Simulation summary

Formula, System, Theory, Remark, "Change in forward barrier height due to zero-point energy, for hydrogen [eV]", "Zero-point energy of the transition state minus that of the reactant state, with deuterium [eV]", Zero-point correction to the reverse barrier with hydrogen [eV], ΔZPE of the reverse barrier with deuterium [eV], "ΔE_ZPE (reaction, H) [eV]", Reaction-energy shift from zero-point motion for ²H [eV]
an As dangling bond (backed by two Ga and one As) near the interface of Al2O3 on As-terminated GaAs(001), "1.2 Å into the GaAs from interface 1, the upper As-terminated (001) face of GaAs against Al2O3, total charge 0, reaction: As• + H2O → As-OH + H", DFT-r2SCAN, "one path at one site in one model; the released atom ends up bonded, not free; only H's modes are counted; not checked against measurements", -0.197, -0.139, -0.073, -0.051, -0.125, -0.088
an O vacancy near the interface of amorphous Al2O3 on β-Ga2O3(-201), "0.8 Å into the β-Ga2O3 from interface 2, total charge +1, reaction: H in the O vacancy → the vacancy + H on a nearby anion", DFT-r2SCAN, one path at one site in one model; only H's modes are counted; not checked against measurements, -0.042, -0.030, -0.148, -0.104, 0.105, 0.074
•Ga≡N3 defect near the interface of SiO2 on polar-face Al0.25Ga0.75N, "0.6 Å into the Al0.25Ga0.75N from interface 1, the metal face, (0001), of Al0.25Ga0.75N against SiO2, total charge 0, reaction: among the atoms of Ga• + H2S, a step that breaks Ga-O and S-H and forms Al-S, Ga-O and O-H", DFT-r2SCAN, one path at one site in one model; a more direct path may be much lower; only H's modes are counted; not checked against measurements, -0.151, -0.106, -0.221, -0.156, 0.070, 0.050
"Si3≡C• dangling bond near the SiO2/4H-SiC polar-face interfaces, model 3", "0.7 Å into the 4H-SiC from interface 2, the C face, (000-1), of 4H-SiC against SiO2, total charge 0, reaction: C• + H2 → C-H + H", DFT-r2SCAN, one path at one site in one model; only H's modes are counted; the same calculation in HSE06 missed its lab check, -0.115, -0.081, -0.090, -0.064, -0.025, -0.017
"near-interfacial V_O in an amorphous La2O3/HfO2 bilayer, both layers amorphous", "0.5 Å into the amorphous La2O3 from interface 1, total charge +2, reaction: among the atoms of H in the O vacancy + H on a nearby anion, a step that breaks La-O, La-O, La-O, La-O, La-H, Hf-O, Hf-H and O-H and forms La-H, La-O, La-O, La-O, La-H, La-H, O-H, Hf-O and Hf-H", DFT-r2SCAN, one path at one site in one model; a more direct path may be much lower; may include a change elsewhere in the stack; the reactants have a lower arrangement; only H's modes are counted; not checked against measurements, -0.110, -0.078, -0.108, -0.077, -0.001, -0.001
non-defective Si–O bond near the interface of amorphous SiO2 on the β-Ga2O3(-201) surface, "1.7 Å into the amorphous SiO2 from interface 1, total charge 0, reaction: Si-O + H2 → Si-H + H-O", DFT-r2SCAN, "one path at one site in one model; the bonds that change differ from those named; an end point may not be fully relaxed; more than one step, with one saddle converged; the reactants have a lower arrangement; only H's modes are counted; not checked against measurements", 0.003, 0.002, -0.051, -0.036, 0.054, 0.038
a Ga dangling bond (backed by three As) near the interface of HfO2 on GaAs(110), "1.0 Å into the GaAs from interface 2, the lower (110) face of GaAs against HfO2, total charge 0, reaction: Ga• + H2O → Ga-OH + H", DFT-r2SCAN, "one path at one site in one model; the released atom ends up bonded, not free; the reactants have a lower arrangement; only H's modes are counted; not checked against measurements", -0.194, -0.137, -0.082, -0.058, -0.111, -0.079
"near-interfacial V_O in an amorphous Al2O3/SiO2 bilayer, both layers amorphous", "5.2 Å into the amorphous Al2O3 from interface 1, total charge 0, reaction: among the atoms of the O vacancy + H2, a step that breaks Al-O, Al-H, Al-H, Al-O, Al-H and Al-O and forms Al-O, Al-O, Al-O and Al-H", DFT-r2SCAN, "one path at one site in one model; a more direct path may be much lower; more than one step, with one saddle converged; the products have a lower arrangement; the end differs between HSE06 and r2SCAN; only H's modes are counted, with one too many at the saddle; not checked against measurements", -0.055, -0.039, -0.003, -0.002, -0.052, -0.037